Simulation summary

r2SCAN+rVV10 gives ZrCl4 on a-HfO2 with 6.7 F per nm² (adsorbed as the whole molecule, 0.84 per square nanometre) (remark: not checked against measurements; one small patch, and a learned potential made the glass; the surface is metastable, as it has a lower form; a bond of the surface opens) an adsorption energy, negative when adsorption is favourable of -2.28 eV.